{"compound": "TaNb2VN4", "space_group": "Pmm2", "system": "at 9 GPa", "method": "r2SCAN", "lattice constant a [Å]": 2.883, "lattice constant b [Å]": 5.615, "lattice constant c [Å]": 4.974, "density [g/cm³]": 9.770, "mean distance to the nearest neighbour [Å]": 2.152, "shortest distance from Ta to its first shell of neighbours [Å]": 2.145}
{"compound": "Mo3Pt4Co", "space_group": "Cmm2", "method": "OFR2", "volume [Å³/atom]": 15}
{"compound": "ZrHf3Si3Ge", "space_group": "#6", "system": "cell parameters taken from ZrTi3Si3Ge", "method": "SG4", "density of states within about 0.2 eV of the Fermi level [states/eV per atom]": 0.238}
{"compound": "YFeIn intermetallic", "space_group": "#12", "method": "HSE06", "remark": "doubtful: it relaxed to a cell whose proportions differ from the given one's by over 8%", "magnetic moment [μB/atom]": 0.9}
{"compound": "CoRu2Cu", "space_group": "P4/mmm", "method": "r²SCAN-L", "formation energy [eV/atom]": 0.3}
{"compound": "IrCoNi2Si8", "space_group": "R-3m", "system": "at 6 GPa", "method": "r2SCAN", "density of states within about 0.4 eV of the Fermi level [states/eV per atom]": 0.172}
{"compound": "Bi3RuTi2O9 (bismuth ruthenium titanium oxide)", "space_group": "#12", "method": "PBEsol", "theoretical band gap [eV]": 0.0}
{"compound": "LiAg2NbSe4 (lithium silver niobium selenide)", "space_group": "#111", "method": "PET-OMat-S (machine-learned potential)", "volume [Å³/atom]": 30}